Q: What does DFT-HSE06 give for a Li–Sc defect pair (Li(Al)–Sc(Al)) in 2H-AlN (charge +1, spin 3/2, about Cs symmetry, nucleus: Al with 4 N at 1.87 to 1.89 Å, 5.1 Å from the atom with the most spin, mean of 2 alike) (remark: the isotropic part lacks core polarization)?
A: The smallest-magnitude principal value of the ²⁷Al hyperfine tensor is -8.46 MHz, the intermediate-magnitude principal value of the ²⁷Al hyperfine tensor is -9.45 MHz and the principal ²⁷Al hyperfine coupling of largest magnitude is -9.54 MHz.